DFT results

With optB86b-vdW, we obtain for LiScRu2O6 (I-42m, tetragonal) (remark: doubtful: it includes the strain energy of another functional's geometry) an enthalpy of formation of -1.76 eV/atom. Calculations on WAg3 (I4/mmm) with SevenNet-l3i5 (machine-learned potential) yield an enthalpy of formation of 0.84 eV/atom. With DFT-r2SCAN, we obtain for GeSi5 (P3m1, trigonal) a lattice parameter a of 3.871 Å, a unit cell dimension c of 9.479 Å, a calculated density of 2.877 g/cm³ and an average nearest-neighbor distance ⟨d_NN⟩ of 2.360 Å. Measurements on Al2S3 (α, P61) find a band gap of 4.1 eV (300 K). With GW (G0W0@PBE), we obtain for Al2S3 (R3, rhombohedral) a calculated lowest direct bandgap of 3.543 eV. Calculations on ReO3 (P6322, hexagonal) (-1.5% biaxial strain parallel to (0001)) with DFT-PBEsol (remark: without LO-TO splitting) yield a maximum zone-center phonon frequency (no LO-TO splitting) of 931 cm-1. Calculations on Sr2Ag2AsBi (P-6m2) with DFT-PBE yield a lattice parameter a of 4.772 Å, a unit cell dimension c of 8.617 Å, a calculated density of 6.594 g/cm³ and an average nearest-neighbor distance ⟨d_NN⟩ of 2.981 Å. Calculations on GeBi2S4 (R-3m, rhombohedral) with DFT (LDA) (remark: doubtful: it relaxed to a cell whose proportions differ from the given one's by over 8%) yield a lowest q = 0 optical phonon frequency ν_opt (minus sign if imaginary) of 25.43 cm-1. With LAK, we obtain for TiNb4VN6 (Pmm2) (at 12 GPa) a calculated bandgap of 0.00 eV.